Simulation summary

1. Y2PdGe in P2_1/m, monoclinic, (110)-oriented surface, 10.0 Å thick layer: r²SCAN surface energy 1.61 J/m2